Calculated properties

Q: What does PBEsol+DMFT give for the (100) surface of TaCo3 in I4/mmm (3.6 Å film)?
A: The largest lasting moment of a d shell in the paramagnet is 0.709 μB, the largest instantaneous moment of a d shell is 1.574 μB and the mass enhancement of the quasiparticles is 2.271.

Task: estimate the PBEsol+DMFT result for the (110) surface of Co<sub>5</sub>Si in P4/mmm (d<sub>slab</sub> = 3.6 Å).
Answer: largest lasting moment of a d shell in the paramagnet 1.252 μB, largest instantaneous moment of a d shell 1.744 μB and mass enhancement of the quasiparticles 3.648